Calculated properties

splitting of adsorbed CH3OH into adsorbed CH2OH and one hydrogen adatom on the silicon-terminated (210) face of HfSi (axis lengths b < c < a) by harmonic transition-state theory on r2SCAN+rVV10//rev-vdW-DF2 (remark: the same calculation in rev-vdW-DF2 missed its lab check on barriers) -> log10(k_1/s⁻¹), forward step, T = 200 °C -1.7, log10(k_1/s⁻¹), forward step, T = 300 °C 0.7, log10(k_1/s⁻¹), forward step, T = 400 °C 2.4, log10 of the site-normalized backward rate constant in s⁻¹ at unit coverages, 300 °C 7.3, log10 of the reaction probability per gas-surface collision at 300 °C -4.7
NH2N* dissociation to NHN* + H* at the (111) surface of platinum by harmonic transition-state theory on rev-vdW-DF2 (remark: this method missed its lab check on barriers) -> log10(k_1/s⁻¹), forward step, T = 200 °C 5.7, log10(k_1/s⁻¹), forward step, T = 300 °C 7.1, log10(k_1/s⁻¹), forward step, T = 400 °C 8.0, log10 of the site-normalized backward rate constant in s⁻¹ at unit coverages, 300 °C 6.3
dissociation of adsorbed OH into adsorbed H and O on the Al-terminated (110) surface of D0₂₃-type ZrAl3 by harmonic transition-state theory on optB88-vdW//rev-vdW-DF2 (remark: the same calculation in rev-vdW-DF2 missed its lab check on barriers) -> log10(k_1/s⁻¹), forward step, T = 200 °C 4.8, log10(k_1/s⁻¹), forward step, T = 300 °C 6.2, log10(k_1/s⁻¹), forward step, T = 400 °C 7.2, log10 of the site-normalized backward rate constant in s⁻¹ at unit coverages, 300 °C 0.4
the reaction Ir(cyclo[CCHCHCHCH])(CH2CHCHCH2)* → Ir(CH2CHCHCH2)* + cyclo[CCHCHCHCH]* on Ir(100) by harmonic transition-state theory on rev-vdW-DF2 (remark: this method missed its lab check on barriers; an adsorbate's ring lies on the surface, and has nearly left its metal) -> log10(k_1/s⁻¹), forward step, T = 200 °C 5.3, log10(k_1/s⁻¹), forward step, T = 300 °C 6.5, log10(k_1/s⁻¹), forward step, T = 400 °C 7.5
reaction Hf(NH2)CpCl* → HfCpCl* + NH2* on Hf/N-terminated HfN(100) by harmonic transition-state theory on rev-vdW-DF2 (remark: this method missed its lab check on barriers) -> log10(k_1/s⁻¹), forward step, T = 200 °C 2.2, log10(k_1/s⁻¹), forward step, T = 300 °C 4.0, log10(k_1/s⁻¹), forward step, T = 400 °C 5.3, log10 of the site-normalized backward rate constant in s⁻¹ at unit coverages, 300 °C 9.6
reaction Si3H8* → SiH3SiHSiH3* + H* on Si-terminated PtSi(011) (axes b < a < c) precovered with 3.8 CH3 per nm², periodic surface cell of 1.58 square nanometres by harmonic transition-state theory on optB88-vdW//rev-vdW-DF2 (remark: the same calculation in rev-vdW-DF2 missed its lab check on clean surfaces' barriers) -> log10(k_1/s⁻¹), forward step, T = 200 °C 9.8, log10(k_1/s⁻¹), forward step, T = 300 °C 10.1, log10(k_1/s⁻¹), forward step, T = 400 °C 10.4, log10 of the site-normalized backward rate constant in s⁻¹ at unit coverages, 300 °C 0.0, log10 of the reactive uptake coefficient at 300 °C, excluding site blocking by the layer -0.7
surface reaction CH3CH2OH_ads → CH2CH2OH_ads + H_ads on Rh(111) with 3.0 × 10¹⁴ cm⁻² of preadsorbed CH2CHCH2, periodic surface cell of 1.01 square nanometres by harmonic transition-state theory on r2SCAN+rVV10//rev-vdW-DF2 (remark: the same calculation in rev-vdW-DF2 missed its lab check on clean surfaces' barriers; the slab's lower magnetic state isn't used) -> log10(k_1/s⁻¹), forward step, T = 200 °C 4.6, log10(k_1/s⁻¹), forward step, T = 300 °C 5.8, log10(k_1/s⁻¹), forward step, T = 400 °C 6.7, log10 of the site-normalized backward rate constant in s⁻¹ at unit coverages, 300 °C 6.6
elementary step Ni(PF3)2* + * → Ni(PF3)* + PF3* on Al-terminated NiAl(100) by harmonic transition-state theory on RPBE//rev-vdW-DF2 (remark: the barrier may be far too high, as the top wasn't joined to the reactant; no saddle, as the path falls straight to the products) -> log10(k_1/s⁻¹), forward step, T = 200 °C 7.3, log10(k_1/s⁻¹), forward step, T = 300 °C 8.3, log10(k_1/s⁻¹), forward step, T = 400 °C 9.0, log10 of the site-normalized backward rate constant in s⁻¹ at unit coverages, 300 °C -1.6
SiCl2CH3(a) → SiClCH3(a) + Cl(a) on CoSi2(110)-Co/Si by harmonic transition-state theory on rev-vdW-DF2 (remark: this method missed its lab check on barriers) -> log10(k_1/s⁻¹), forward step, T = 200 °C 10.0, log10(k_1/s⁻¹), forward step, T = 300 °C 10.4, log10(k_1/s⁻¹), forward step, T = 400 °C 10.7, log10 of the site-normalized backward rate constant in s⁻¹ at unit coverages, 300 °C 10.5
the reaction Al(CH3)ClF* → AlClF* + CH3* on Al/Ru-terminated RuAl(110) by harmonic transition-state theory on optB88-vdW//rev-vdW-DF2 (remark: the same calculation in rev-vdW-DF2 missed its lab check on barriers) -> log10(k_1/s⁻¹), forward step, T = 200 °C 9.7, log10(k_1/s⁻¹), forward step, T = 300 °C 10.2, log10(k_1/s⁻¹), forward step, T = 400 °C 10.5, log10 of the site-normalized backward rate constant in s⁻¹ at unit coverages, 300 °C 10.6, log10 of the reaction probability per gas-surface collision at 300 °C 0.0
the reaction Si3H8* → SiH3SiHSiH3* + H* on Si-terminated Mo3Si(110) precovered with 8.9 Cl per nm², 1.35 nm² cell by harmonic transition-state theory on r2SCAN+rVV10//rev-vdW-DF2 (remark: the same calculation in rev-vdW-DF2 missed its lab check on clean surfaces' barriers; the saddle has no imaginary mode on a rigid slab; the layer rearranges into a higher form than its reference, and a lower one may exist; the barrier may be too low, as DFT didn't follow the whole path; the saddle is mainly another motion than the bond's breaking) -> log10(k_1/s⁻¹), forward step, T = 200 °C -15.5, log10(k_1/s⁻¹), forward step, T = 300 °C -11.1, log10(k_1/s⁻¹), forward step, T = 400 °C -8.1, log10 of the reactive uptake coefficient at 300 °C, excluding site blocking by the layer -23.9
SiI2OC(CH3)(CHC(CH3)(O))* → acac* + SiI2* over NiSi(010), Ni/Si termination, axes b < a < c, acac: acetylacetonate by harmonic transition-state theory on r2SCAN+rVV10//rev-vdW-DF2 (remark: the same calculation in rev-vdW-DF2 missed its lab check on barriers; the saddle has no imaginary mode on a rigid slab; the barrier may be too low, as DFT didn't follow the whole path) -> log10(k_1/s⁻¹), forward step, T = 200 °C 3.5, log10(k_1/s⁻¹), forward step, T = 300 °C 5.1, log10(k_1/s⁻¹), forward step, T = 400 °C 6.3, log10 of the site-normalized backward rate constant in s⁻¹ at unit coverages, 300 °C -4.0
reaction Co(iPr-dad)2* → Co(iPr-dad)* + iPr-dad* on Co/Si-terminated CoSi(100) precovered with 3.8 I per nm², 1.56 nm² cell, iPr-dad: 1,4-diisopropyl-1,4-diazabutadiene by harmonic transition-state theory on optB88-vdW//rev-vdW-DF2 (remark: the same calculation in rev-vdW-DF2 missed its lab check on clean surfaces' barriers; the barrier may be too high, as the path starts above the reactants' lowest state; the search may have missed a lower arrangement of the layer; a lower path may have been missed; DFT didn't follow the whole path; may be too fast, as any rise to the separated fragments isn't counted) -> log10(k_1/s⁻¹), forward step, T = 200 °C -3.3, log10(k_1/s⁻¹), forward step, T = 300 °C -0.5, log10(k_1/s⁻¹), forward step, T = 400 °C 1.5
reaction Ru(cyclo[C(CH2CH2)CHCHCHCH])(dmpd)* → Ru(dmpd)* + cyclo[C(CH2CH2)CHCHCHCH]* on Ru(10-11), dmpd: 2,4-dimethylpentadienyl by harmonic transition-state theory on RPBE//rev-vdW-DF2 (remark: an adsorbate's ring lies on the surface, and has nearly left its metal) -> log10(k_1/s⁻¹), forward step, T = 200 °C 9.8, log10(k_1/s⁻¹), forward step, T = 300 °C 10.3, log10(k_1/s⁻¹), forward step, T = 400 °C 10.7
Al(CH3)3* → Al(CH3)2* + CH3* on the (110) face of CoAl, Al/Co-terminated, with 3.3 CH2CHCH2 nm⁻² preadsorbed, periodic surface cell of 0.91 square nanometres by harmonic transition-state theory on rev-vdW-DF2 (remark: this method missed its lab check on clean surfaces' barriers; only an estimate, as no saddle converged; DFT didn't follow the whole path) -> log10(k_1/s⁻¹), forward step, T = 200 °C 6.6, log10(k_1/s⁻¹), forward step, T = 300 °C 7.5, log10(k_1/s⁻¹), forward step, T = 400 °C 8.2, log10 of the site-normalized backward rate constant in s⁻¹ at unit coverages, 300 °C -2.3, log10 of the reactive uptake coefficient at 300 °C, excluding site blocking by the layer -4.9
reaction Al(Cp)* → Al* + (Cp)* on Al-terminated Ni2Al3(10-11) by harmonic transition-state theory on rev-vdW-DF2 (remark: this method missed its lab check on barriers) -> log10(k_1/s⁻¹), forward step, T = 200 °C 9.8, log10(k_1/s⁻¹), forward step, T = 300 °C 10.1, log10(k_1/s⁻¹), forward step, T = 400 °C 10.4, log10 of the site-normalized backward rate constant in s⁻¹ at unit coverages, 300 °C 4.5, log10 of the reaction probability per gas-surface collision at 300 °C 0.0